DFT results

DFT-r2SCAN gives CrNi₆Ir in I4/mmm an Ir quadrupolar coupling magnitude of 233 MHz and a highest Ir NQR frequency of 117 MHz.

DFT-r2SCAN predicts that La₂Ni₂Ag in P4/mbm has a universal anisotropy index A^U of 2.7.

r2SCAN with HSE06 band edges gives Va(Nb) in Sr₂InNbO₆ in P2₁/c (in the growth limit that most favours this defect) a formation energy in the +2 charge state with the Fermi level at the valence band maximum of 3.48 eV, a formation energy in the 0 charge state with the Fermi level at the valence band maximum of 7.11 eV and a formation energy in the -1 charge state with the Fermi level at the valence band maximum of 8.85 eV.

DFT-r2SCAN predicts that ScIrGa₄ in Cmcm has an Ir quadrupolar coupling magnitude of 278 MHz and a highest Ir NQR frequency of 142 MHz.